DFT results

formula & case & theory & remark & CBM energy at 0.53 of the distance from Γ to K, referenced to the top-surface vacuum level [eV] & layer-projected weight of the conduction band minimum (CBM) on layer 1 from the bottom [%] & layer-projected weight of the conduction band minimum (CBM) on layer 2 from the bottom [%] & layer-projected weight of the conduction band minimum (CBM) on layer 3 from the bottom [%] & layer-projected weight of the conduction band minimum (CBM) on layer 4 from the bottom [%] & layer-projected weight of the conduction band minimum (CBM) on layer 5 from the bottom [%] \\
\hline
few-layer WS2 (5 layers, stacked AbA CaC AbA CaC AbA) & stacking listed bottom to top, anions in uppercase & r2SCAN+rVV10 & not checked against measurements & -4.086 & 8 & 28 & 28 & 28 & 8 \\